Calculated properties

Task: estimate the HSE06 ΔSCF on r2SCAN+rVV10 geometries result for a surface Zn atom (bonded to 3 O, and to N of the adsorbate; 1.6 Å below the adsorbate-free surface's top heavy atom) beside reacted SiH3(NMe2) (split into C2H8NSi (on O and Zn) and H (on Ga)) on clean surface of InGaZnO₄ in the amorphous phase (adsorbate coverage of 0.86 per nm²) (remark: its lab check passed, but had no case like this; one small patch, and a learned potential made the glass; its calibration, in a metal, may not carry over; other products may be lower).
Answer: E_B(Zn 2p3/2) (adsorbate-free surface E_vac = 0, calibrated to one experimental line) 1027.41 eV